Calculated properties

| formula | case | theory | remark | result |
|---|---|---|---|---|
| pair of neutral H and Hf atoms in vacuum | lowest electronic state found, head-on collision, vs. center-of-mass energy | scalar-relativistic PBE0 | not checked against measurements; lacks spin-orbit coupling, which matters here | apsis of the collision at 1 eV 1.244 angstrom; apsis of the collision at 3 eV 1.155 angstrom; apsis of the collision at 10 eV 0.977 angstrom; apsis of the collision at 30 eV 0.764 angstrom; apsis of the collision at 100 eV 0.540 angstrom |
| pair of neutral Cr and Se atoms in vacuum | lowest electronic state found, head-on collision, vs. center-of-mass energy | scalar-relativistic LDA | not checked against measurements | apsis of the collision at 1000 eV 0.546 angstrom; apsis of the collision at 3000 eV 0.3836 angstrom |
| pair of neutral Cu and Kr atoms in vacuum | lowest electronic state found, head-on collision, vs. center-of-mass energy | scalar-relativistic CCSD(T) | not checked against measurements | apsis of the collision at 1 eV 2.058 angstrom; apsis of the collision at 3 eV 1.804 angstrom; apsis of the collision at 10 eV 1.537 angstrom; apsis of the collision at 30 eV 1.289 angstrom; apsis of the collision at 100 eV 1.019 angstrom; apsis of the collision at 300 eV 0.803 angstrom |
| pair of neutral F and Br atoms in vacuum | lowest electronic state found, head-on collision, vs. center-of-mass energy | scalar-relativistic CCSD(T) | not checked against measurements | apsis of the collision at 1 eV 1.393 angstrom; apsis of the collision at 3 eV 1.333 angstrom; apsis of the collision at 10 eV 1.210 angstrom; apsis of the collision at 30 eV 1.050 angstrom; apsis of the collision at 100 eV 0.846 angstrom; apsis of the collision at 300 eV 0.644 angstrom |